DFT (r2SCAN) gives an In atom (bonded to 6 O at 2.11 to 2.34 Å) in amorphous mixed oxide of indium, gallium and zinc in the atomic proportions 2:1:2 (undefected host, quenched structure no. 4) (remark: such values missed their lab check, which had only other elements; a learned potential made the glass) a quadrupole coupling C_Q of ¹¹⁵In of 189 MHz and a field-gradient asymmetry η of 0.23.
PBE0-D3(BJ)//ωB97X-D3(BJ) gives the process C2H5I(g) + e⁻ → CH3CHI(g) + H⁺(g) + 2e⁻ (parent molecule: iodoethane) a thermochemical threshold energy at 0 K of 17.64 eV.
harmonic transition-state theory on optB88-vdW//rev-vdW-DF2 gives CCHCHCHC(a) → CHCHCHC(a) + C(a) on Ru(0001) precovered with 3.9 × 10¹⁴ N atoms/cm² (supercell area of 1.02 nm²) (remark: the same calculation in rev-vdW-DF2 missed its lab check on clean surfaces' barriers; the layer rearranges into a higher form than its reference, and a lower one may exist; the search may have missed a lower arrangement of the layer) a log10 of the forward rate constant in s⁻¹ (200 °C) of -6.0, a log10 of the forward rate constant in s⁻¹ (300 °C) of -2.6, a log10 of the forward rate constant in s⁻¹ (400 °C) of -0.3 and a log10 of the backward rate constant in s⁻¹ (300 °C, per site at unit coverages) of 7.4.
optB88-vdW//rev-vdW-DF2 predicts that Ni(iPr-amd)2 adsorbed on Si-terminated NiSi2(111) (iPr-amd: N,N'-diisopropylacetamidinate) (remark: the same calculation in rev-vdW-DF2 missed its lab check on binding energies) has a harmonic free energy of adsorption at 10 Pa (200 °C) of -1.63 eV, a harmonic free energy of adsorption at 10 Pa (300 °C) of -1.27 eV and a harmonic free energy of adsorption at 10 Pa (400 °C) of -0.91 eV.
scalar-relativistic r²SCAN predicts that an isolated pair of neutral Ga and W atoms (lowest electronic state found) has a highest occupied orbital energy (0.8 Å apart) of -4.64 eV, a highest occupied orbital energy (0.9 Å apart) of -4.93 eV, a highest occupied orbital energy (1 Å apart) of -4.61 eV, a highest occupied orbital energy (1.1 Å apart) of -4.84 eV, a highest occupied orbital energy (1.2 Å apart) of -4.86 eV and a highest occupied orbital energy (1.3 Å apart) of -4.91 eV.
DFT (r2SCAN) gives a Zn atom (neighbours O at 1.91, 1.95 and 2.06 Å; nearest metal Zn at 2.55 Å; 2.67 Å from the defect) with the most spin in its sphere at an O vacancy holding one H (charge 0; as H on metal; the missing O was bonded to 1 Ga and 2 Zn; nearest metals Ga at 1.6 Å, Zn at 2.1 Å, Zn at 2.9 Å, Zn at 3.1 Å and Zn at 3.5 Å) in amorphous Ga-Zn oxide (Ga:Zn = 1:5) (remark: not checked against measurements; a learned potential made the glass; the isotropic part lacks core polarization; this form is never the stable one in HSE06) an isotropic ⁶⁷Zn hyperfine coupling of 331 MHz, a principal ⁶⁷Zn hyperfine value (smallest in size) of 318 MHz, a principal ⁶⁷Zn hyperfine value (middle in size) of 320 MHz and a principal ⁶⁷Zn hyperfine value (largest in size) of 355 MHz.
r²SCAN-D4//ωB97X-D3(BJ) gives the gas-phase ion-pair formation e⁻ + InMe2(NH3) → InMe(NH3)⁺ + CH3⁻ + e⁻ (remark: not checked against measurements) a thermochemical threshold energy at 0 K of 7.78 eV.
HISS gives H_i defect in amorphous In-Ga oxide, cation ratio In:Ga = 3:1 (remark: a learned potential made the glass; not checked against measurements) a standard deviation over samples of the transition level (+1/-1, between each charge's most stable site, counting only the hydride at -1) of 0.17 eV.
r²SCAN-D4//ωB97X-D3(BJ) gives the gas-phase ion-pair dissociation e⁻ + YH2(OH) → YH(OH)⁺ + H⁻ + e⁻ (remark: not checked against measurements) a thermochemical threshold energy at 0 K of 8.06 eV.
LAK gives Y3Ir in Pnma (geometry optimized at the r²SCAN level, axis convention c < a < b) a product ρλ of resistivity and mean free path (constant mean free path, along a) of 33.7 ×10⁻¹⁶ Ω m², a product ρλ of resistivity and mean free path (constant mean free path, along b) of 31.5 ×10⁻¹⁶ Ω m², a product ρλ of resistivity and mean free path (constant mean free path, along c) of 27.8 ×10⁻¹⁶ Ω m² and a product ρλ of resistivity and mean free path (constant mean free path, from the conductivity's mean over directions) of 30.8 ×10⁻¹⁶ Ω m².
r²SCAN+rVV10 gives the reaction AlI* + F* + HI(g) → AlI2* + HF(g) at a top Al atom (originally bonded to 3 O and 3 F) on fluorinated α-Al2O3(0001), with 15.3 F per nm² (1.37 nm² cell) (remark: not checked against measurements) a reaction energy of the ligand's uptake of 1.99 eV.
r²SCAN on r²SCAN+rVV10 geometries gives a Hf atom (in C12H14Hf; bonded to 10 C, and to 2 O of the surface) of the adsorbed product of the step O-H* + O-Hf(MeCp)2(OMe)* → (O)2Hf(MeCp)2* + MeOH (earlier: Hf(MeCp)2Me(OMe) binds at O-H and loses Me as CH4) on hydroxylated monoclinic HfO2(-111), with 2.3 terminal OH and 2.3 bridging OH per nm² (coverage 0.76 per nm²) (remark: the product may have lower forms) a Bader charge of Hf (ground state) of 2.33 e, a Bader charge of Hf (with the core hole, counting its charge) of 2.29 e and an adsorbate's gain of Bader electrons with the core hole (which overstates the charge transfer) of 0.38.
rev-vdW-DF2 predicts that the band of the O-H stretch of OH bonded to Ga (one mode per cell) on amorphous InGaZnO4 with a surface OH density of 6.9 nm⁻² (1.2 nm² surface cell) (remark: such values missed their lab check in r2SCAN+rVV10; one small patch, and a learned potential made the glass) has a harmonic wavenumber of 3673 cm-1.
rev-vdW-DF2//r²SCAN+rVV10 predicts that SiH2 on a suspended single layer of MoS2 (adsorbed without dissociation, 0.72/nm²) (remark: not checked against measurements) has an adsorption energy (negative if bound) of -1.13 eV.
RPBE//rev-vdW-DF2 gives the reaction Ir(Me-amd)(CO)2* + O* → Ir(CH3NC(CH3)NCH2)(CO)2* + OH* on Ir(111) (Me-amd: N,N'-dimethylacetamidinate) (remark: this method puts whole depositions too far uphill) a reaction energy (each species adsorbed separately) of 0.60 eV.
CCSD(T)-corrected RPA+rSE//r²SCAN+rVV10 predicts that acetylacetone (enol) adsorbed on α-cristobalite SiO2(101) with 4.9 Si-CH3 per nm² (adsorbed without dissociation, 0.61/nm²) (remark: not checked against measurements; at best metastable, as a reacted form is lower in r2SCAN+rVV10) has an adsorption energy (negative if bound) of -0.39 eV.